At the HSE06 hybrid DFT level, intermetallic MgZn6In [#187] shows a volume per atom of 17 Å3/atom. According to GGA-PBEsol, the scandium gallium gold oxide ScGaAu2O6 [#10] has a hole effective mass mh* harmonically averaged over directions of 2.716 mₑ, an isotropic shear modulus μ (Hill approximation) of 61.49 GPa, a VRH Young's modulus of 163.5 GPa, a largest normal-mode wavenumber at the simulation cell's Brillouin-zone center of 783.6 1/cm, an enthalpy of mixing ΔH_mix from the Cmmm end members ScAuO3 and GaAuO3 of 11.96 meV atom⁻¹ and a Poisson's ratio (Voigt–Reuss–Hill average) of 0.330. According to r2SCAN+D3(BJ)-ATM, ordered AlP0.25Sb0.75 [#115] has a volume per atom of 27 Å3/atom. According to GGA-PBEsol, ordered LiTa0.5Nb0.5O3 [#44] has an enthalpy of formation of -2.6 eV atom⁻¹. According to r2SCAN meta-GGA, the rubidium gold chloride Rb2AuCl [#166] has a hole effective mass mh* harmonically averaged over directions of 2.828 mₑ. According to GGA-PBEsol, Li2InBiTe4 [P2/m] has a bulk modulus K of 34 GPa. At the r2SCAN meta-GGA level, α-BeO (+1% [1-100] uniaxial strain) shows a static dielectric constant κ of 7. Measurements on unstrained BeO (P63mc) find a static permittivity of 6.5 (298 K). According to GGA-PBEsol, SrCu3O4 [Cmmm] has an average DOS within approximately ±0.4 eV of the Fermi level of 0.335 states/eV per atom, an electron spin polarization in an energy window around EF of 4.60 % and a largest local spin magnetic moment μ_spin of 0.171 μB.